formula	space group	system	method	remark	result
AgLaSe3Sr	Cmcm	neutral Se vacancy (5-fold site), 36 atoms per supercell, pure elements as reference	revTPSS	doubtful: it includes the strain energy of another functional's geometry	E_form 3.41 eV
Bi4GeTe7	P-3m1	substitutional Sb on the Bi site (site 2 of 2), substitution level 1/12	PET-MAD-S 1.6 (machine-learned potential)	doubtful: it includes the strain energy of another functional's geometry	substitution energy E_sub 0.32 eV
Fe2Ni3Pt2	I4/mmm	-	PET-OMat-S (machine-learned potential)	-	Hill-averaged shear modulus G_H 59.79 GPa; Young's modulus (Voigt–Reuss–Hill average) 161.3 GPa; elastic stiffness coefficient c11 307.4 GPa; elastic stiffness coefficient c12 90.09 GPa; elastic stiffness coefficient c13 148.5 GPa; elastic stiffness coefficient c33 216.3 GPa
W5Ag	-	(010) film, about 14 Å thick ({100} on the underlying cubic axes), with Re for the outermost W	r2SCAN	-	E_vac − E_F 4.42 eV
Al2CuRu	Fm-3m	-	BEEF-vdW	doubtful: it includes the strain energy of another functional's geometry	enthalpy of formation -0.43 eV/atom
O6Sn2Zr	P-31m	neutral Sn vacancy, periodic cell with 27 atoms	PBEsol+SOC	-	M_tot per cell 3.999 Bohr magnetons; largest single-site spin moment (m_max) 0.405 Bohr magnetons; highest atom-resolved orbital moment m_L in absolute value 0.002 Bohr magnetons
GaIn3Te4	R-3m	(11-20) surface plane, d_slab = 10.7 Å	PET-MAD-S 1.6 (machine-learned potential)	-	γ_surf 0.29 J/m²
PbTe3	P4/nmm	substitutional Al on the Pb site, substitution level 1/8	LDA	-	substitution energy E_sub 0.07 eV